Calculated properties

1. Si2Sn (No. 156): HSEsol theoretical smallest direct gap 0.652 eV
2. CoCuGe2Mn2 (No. 187), +1.6% [1-100] uniaxial strain, lateral dimensions fixed: PBE net spin moment 1.02 μB/atom